DFT results

perovskite-phase SrHfO3 with Nb occupying 1 of the Hf sites and N occupying 1 of the O sites in 8 formula units (lowest arrangement found, stress-free, space group P1, pseudocubic axes a ≤ b ≤ c, single domain at 0 K and fixed strain) was studied in DFT-LDA (remark: the same calculation in r2SCAN+rVV10 missed its lab check; the cell is polar, so this may be a frozen ferroelectric's response), where its mean static relative permittivity equals 31.3, its a-axis static dielectric constant equals 33.4, its static relative permittivity along the b axis equals 31.0 and its static dielectric tensor component εcc equals 29.5. Within DFT-LDA, ZrO2 (polar orthorhombic Pca2₁) doped with Sc on 6.25% of the cation sublattice and charge-balanced by vacancies on 1.56% of O sites ((111) film at -3% biaxial strain, one quasi-random Zr30Sc2O63 cell) (remark: not checked against measurements) is found to have an average clamped static dielectric constant of 24.4, a film k value (static, out-of-plane, fixed strain) of 24.7, a mean electronic dielectric constant of 5.46, a clamped static relative permittivity along a (long axis) of 19.9, a constant-strain static dielectric constant, b-axis component of 24.1 and a polar-axis (c) static dielectric constant, strain-clamped of 29.2. tetragonal (P42/nmc) HfO2:Y with Y at a cation-site fraction of 6.25% and compensating V_O at an O-site fraction of 1.56% (clamped to the polar phase's (111) plane at +2% biaxial strain, in its own lowest orientation, one quasi-random Hf30Y2O63 cell) was studied in DFT-LDA (remark: the same calculation in r2SCAN+rVV10 missed its lab check; the tetragonal cell is distorted, and is tetragonal only on average), where its average clamped static dielectric constant equals 26.4, its static ε^S33 in the film frame, fourfold axis at ~55° to the film normal equals 23.3, its smallest eigenvalue of the static εr tensor at zero strain change equals 20.0, its middle principal static relative permittivity at fixed strain equals 27.0 and its maximum principal value of the clamped static dielectric tensor (constant strain) equals 32.3. Within r²SCAN+rVV10, ZrO2:Al,Ga (P21/c monoclinic), Al on 6.25% and Ga on 6.25% of cation sites, compensating vacancies on 3.12% of O sites (stress-free, one quasi-random Zr28Al2Ga2O62 cell) is found to have an average clamped static dielectric constant of 18.8, a smallest eigenvalue of the static εr tensor at zero strain change of 16.4, a middle principal static relative permittivity at fixed strain of 19.2 and a maximum principal value of the clamped static dielectric tensor (constant strain) of 20.8. tetragonal (P42/nmc) ZrO2:Ga with Ga at a cation-site fraction of 12.5% and compensating V_O at an O-site fraction of 3.12% (clamped to the polar phase's (111) plane at +2% biaxial strain, in its own lowest orientation, one quasi-random Zr28Ga4O62 cell) was studied in DFT-LDA (remark: the same calculation in r2SCAN+rVV10 missed its lab check; the tetragonal cell is distorted, and is tetragonal only on average), where its average clamped static dielectric constant equals 29.1, its static ε^S33 in the film frame, fourfold axis at ~55° to the film normal equals 28.6, its smallest eigenvalue of the static εr tensor at zero strain change equals 22.4, its middle principal static relative permittivity at fixed strain equals 31.9 and its maximum principal value of the clamped static dielectric tensor (constant strain) equals 33.0. titanium-doped HfO2 in the polar Pca2_1 phase, Ti on 6.25% of cation sites ((111) film at 0% biaxial strain, one quasi-random Hf30Ti2O64 cell) was studied in DFT-LDA (remark: not checked against measurements), where its average clamped static dielectric constant equals 22.8, its film k value (static, out-of-plane, fixed strain) equals 22.8, its mean electronic dielectric constant equals 5.32, its clamped static relative permittivity along a (long axis) equals 20.5, its constant-strain static dielectric constant, b-axis component equals 25.5 and its polar-axis (c) static dielectric constant, strain-clamped equals 22.3. Mg/W co-substituted rutile TiO2 (1 Mg and 1 W per 8 f.u., each replacing one Ti) (lowest arrangement found, stress-free, space group P1, the ideal rutile cell's axes a ≤ b, single domain at 0 K and fixed strain) was studied in DFT-LDA (remark: the same calculation in r2SCAN+rVV10 missed its lab check; a very soft mode makes the permittivity uncertain along one axis; the cell is polar, so this may be a frozen ferroelectric's response; undoped rutile TiO2 comes out much too soft), where its mean static relative permittivity equals 234, its a-axis static dielectric constant equals 282, its static relative permittivity along the b axis equals 338 and its static dielectric tensor component εcc equals 81.4. polar orthorhombic (Pca21) Hf0.5Zr0.5O2 with Ca on 3.12% of the cation sites and compensating vacancies on 1.56% of the O sites ((001) film at -3% biaxial strain, one quasi-random Zr16Hf15CaO63 cell) was studied in r²SCAN+rVV10 (remark: not checked against measurements), where its average clamped static dielectric constant equals 21.4, its film k value (static, out-of-plane, fixed strain) equals 24.5, its mean electronic dielectric constant equals 4.86, its clamped static relative permittivity along a (long axis) equals 18.3, its constant-strain static dielectric constant, b-axis component equals 21.3 and its polar-axis (c) static dielectric constant, strain-clamped equals 24.5. Within r²SCAN+rVV10 with PBEsol's Born charges and ε∞, rutile-structured TiO2 ((001) film strained 50% of the way to the lattice of MoO2, space group I-4, the ideal rutile cell's axes a ≤ b, single domain at 0 K and fixed strain) (remark: this method missed its lab check; undoped rutile TiO2 comes out much too soft) is found to have a mean static relative permittivity of 145, a through-thickness static relative permittivity of 206, an a-axis static dielectric constant of 115, a static relative permittivity along the b axis of 115 and a static dielectric tensor component εcc of 206. Within r2SCAN meta-GGA, polar orthorhombic (Pca21) HfO2 ((011) film at +3% biaxial strain) (remark: not checked against measurements) is found to have an average clamped static dielectric constant of 26.8, a film k value (static, out-of-plane, fixed strain) of 25.6, a mean electronic dielectric constant of 4.67, a clamped static relative permittivity along a (long axis) of 20.7, a constant-strain static dielectric constant, b-axis component of 29.4 and a polar-axis (c) static dielectric constant, strain-clamped of 30.3. Within r²SCAN+rVV10, monoclinic (P21/c) HfO2 with Ba on 3.12% of the cation sites and compensating vacancies on 1.56% of the O sites (clamped to the polar phase's (111) plane at -1% biaxial strain, in its own lowest orientation, one quasi-random Hf31BaO63 cell) (remark: not checked against measurements) is found to have an average clamped static dielectric constant of 21.6, a static permittivity normal to the film at fixed strain, with its long axis at about 55° to the film's normal, its twofold axis at about 55° to the film's normal and the normal within its acute angle of 19.5, a mean electronic dielectric constant of 4.54, a smallest eigenvalue of the static εr tensor at zero strain change of 15.7, a middle principal static relative permittivity at fixed strain of 20.8 and a maximum principal value of the clamped static dielectric tensor (constant strain) of 28.3. Within DFT-LDA, tetragonal (P42/nmc) ZrO2:Ga with Ga at a cation-site fraction of 6.25% and compensating V_O at an O-site fraction of 1.56% (clamped to the polar phase's (111) plane at +1% biaxial strain, in its own lowest orientation, one quasi-random Zr30Ga2O63 cell) (remark: the same calculation in r2SCAN+rVV10 missed its lab check) is found to have an average clamped static dielectric constant of 43.3, a static ε^S33 in the film frame, fourfold axis at ~55° to the film normal of 33.4, a smallest eigenvalue of the static εr tensor at zero strain change of 20.7, a middle principal static relative permittivity at fixed strain of 43.1 and a maximum principal value of the clamped static dielectric tensor (constant strain) of 66.1. Within r²SCAN+rVV10, ZrO2 (T phase, P42/nmc symmetry) (clamped to the polar phase's (001) plane at -1% biaxial strain, in its own lowest orientation) (remark: this method missed its lab check) is found to have an average clamped static dielectric constant of 44.0, a zero-frequency out-of-plane permittivity, strain-clamped, with in-plane fourfold axis of 60.0, a smallest eigenvalue of the static εr tensor at zero strain change of 18.1, a middle principal static relative permittivity at fixed strain of 53.9 and a maximum principal value of the clamped static dielectric tensor (constant strain) of 60.0. Within DFT-LDA, perovskite BaTiO3:N,F (1 N_O + 1 F_O per 8 f.u.) (lowest arrangement found, stress-free, space group Cm, pseudocubic axes a ≤ b ≤ c, single domain at 0 K and fixed strain) (remark: the same calculation in r2SCAN+rVV10 missed its lab check; a very soft mode makes the permittivity uncertain along one axis; functionals disagree over twofold along one direction; the cell is polar, so this may be a frozen ferroelectric's response) is found to have a mean static relative permittivity of 570, an a-axis static dielectric constant of 840, a static relative permittivity along the b axis of 840 and a static dielectric tensor component εcc of 33.9. Within r²SCAN+rVV10, tetragonal (P42/nmc) Hf0.5Zr0.5O2 with uncompensated O vacancies on 3.12% of the O sites (clamped to the polar phase's (001) plane at 0% biaxial strain, in its own lowest orientation, one quasi-random Hf16Zr16O62 cell) (remark: this method missed its lab check) is found to have an average clamped static dielectric constant of 66.3, a zero-frequency out-of-plane permittivity, strain-clamped, with in-plane fourfold axis of 92.8, a smallest eigenvalue of the static εr tensor at zero strain change of 17.8, a middle principal static relative permittivity at fixed strain of 88.1 and a maximum principal value of the clamped static dielectric tensor (constant strain) of 93.0. tetragonal (P42/nmc) Hf0.5Zr0.5O2:Mn with Mn at a cation-site fraction of 6.25% and compensating V_O at an O-site fraction of 3.12% (stress-free, one quasi-random Hf15Zr15Mn2O62 cell) was studied in DFT (PBEsol) (remark: the same calculation in r2SCAN+rVV10 missed its lab check), where its average clamped static dielectric constant equals 45.3, its smallest eigenvalue of the static εr tensor at zero strain change equals 21.8, its middle principal static relative permittivity at fixed strain equals 44.7 and its maximum principal value of the clamped static dielectric tensor (constant strain) equals 69.5. Within DFT (PBEsol), Ti-substituted ZrO2 with the tetragonal P42/nmc structure and an Ti cation fraction of 6.25% (clamped to the polar phase's (111) plane at +3% biaxial strain, in its own lowest orientation, one quasi-random Zr30Ti2O64 cell) (remark: the same calculation in r2SCAN+rVV10 missed its lab check; the tetragonal cell is distorted, and is tetragonal only on average) is found to have an average clamped static dielectric constant of 47.3, a static ε^S33 in the film frame, fourfold axis at ~55° to the film normal of 30.6, a smallest eigenvalue of the static εr tensor at zero strain change of 20.0, a middle principal static relative permittivity at fixed strain of 36.8 and a maximum principal value of the clamped static dielectric tensor (constant strain) of 85.1. Within DFT-LDA, tetragonal (P42/nmc) HfO2 with Ca on 6.25% of the cation sites and compensating vacancies on 3.12% of the O sites (clamped to the polar phase's (111) plane at +2% biaxial strain, in its own lowest orientation, one quasi-random Hf30Ca2O62 cell) (remark: the same calculation in r2SCAN+rVV10 missed its lab check; the tetragonal cell is distorted, and is tetragonal only on average; functionals disagree widely) is found to have an average clamped static dielectric constant of 36.0, a static ε^S33 in the film frame, fourfold axis at ~55° to the film normal of 23.3, a smallest eigenvalue of the static εr tensor at zero strain change of 21.8, a middle principal static relative permittivity at fixed strain of 24.9 and a maximum principal value of the clamped static dielectric tensor (constant strain) of 61.3. monoclinic (P21/c) Hf0.5Zr0.5O2 with uncompensated vacancies on 1.56% of the O sites (clamped to the polar phase's (111) plane at 0% biaxial strain, in its own lowest orientation, one quasi-random Hf16Zr16O63 cell) was studied in r²SCAN+rVV10 (remark: not checked against measurements; the monoclinic phase is strongly distorted), where its average clamped static dielectric constant equals 24.9, its static permittivity normal to the film at fixed strain, with its long axis at about 55° to the film's normal, its twofold axis at about 55° to the film's normal and the normal within its acute angle equals 21.2, its mean electronic dielectric constant equals 4.88, its smallest eigenvalue of the static εr tensor at zero strain change equals 16.0, its middle principal static relative permittivity at fixed strain equals 23.1 and its maximum principal value of the clamped static dielectric tensor (constant strain) equals 35.4. tetragonal (P42/nmc) HfO2 with Nd on 6.25% of the cation sites and compensating vacancies on 1.56% of the O sites (stress-free, one quasi-random Hf30Nd2O63 cell) was studied in r2SCAN meta-GGA (remark: the same calculation in r2SCAN+rVV10 missed its lab check; the tetragonal cell is distorted, and is tetragonal only on average), where its average clamped static dielectric constant equals 45.5, its smallest eigenvalue of the static εr tensor at zero strain change equals 25.2, its middle principal static relative permittivity at fixed strain equals 34.8 and its maximum principal value of the clamped static dielectric tensor (constant strain) equals 76.6. Within r2SCAN meta-GGA, silicon-doped Hf0.5Zr0.5O2 in the polar Pca2_1 phase, Si on 6.25% of cation sites ((001) film at -3% biaxial strain, one quasi-random Hf15Zr15Si2O64 cell) (remark: not checked against measurements) is found to have an average clamped static dielectric constant of 22.3, a film k value (static, out-of-plane, fixed strain) of 25.3, a mean electronic dielectric constant of 4.82, a clamped static relative permittivity along a (long axis) of 19.6, a constant-strain static dielectric constant, b-axis component of 22.0 and a polar-axis (c) static dielectric constant, strain-clamped of 25.3. Ce-substituted ZrO2 with the tetragonal P42/nmc structure and an Ce cation fraction of 12.5% (stress-free, one quasi-random Zr28Ce4O64 cell) was studied in r2SCAN meta-GGA (remark: the same calculation in r2SCAN+rVV10 missed its lab check), where its average clamped static dielectric constant equals 54.7, its smallest eigenvalue of the static εr tensor at zero strain change equals 20.5, its middle principal static relative permittivity at fixed strain equals 69.3 and its maximum principal value of the clamped static dielectric tensor (constant strain) equals 74.2. monoclinic (P21/c) ZrO2 with Be on 3.12% of the cation sites and compensating vacancies on 1.56% of the O sites (stress-free, one quasi-random Zr31BeO63 cell) was studied in HSE06 hybrid DFT, where its average clamped static dielectric constant equals 19.0, its smallest eigenvalue of the static εr tensor at zero strain change equals 16.1, its middle principal static relative permittivity at fixed strain equals 19.9 and its maximum principal value of the clamped static dielectric tensor (constant strain) equals 20.9. Within r²SCAN+rVV10, HfO2 (polar orthorhombic Pca2₁) doped with Al on 6.25% of the cation sublattice and charge-balanced by vacancies on 1.56% of O sites ((001) film at 0% biaxial strain, one quasi-random Hf30Al2O63 cell) (remark: not checked against measurements) is found to have an average clamped static dielectric constant of 23.0, a film k value (static, out-of-plane, fixed strain) of 26.5, a mean electronic dielectric constant of 4.63, a clamped static relative permittivity along a (long axis) of 19.1, a constant-strain static dielectric constant, b-axis component of 23.3 and a polar-axis (c) static dielectric constant, strain-clamped of 26.5.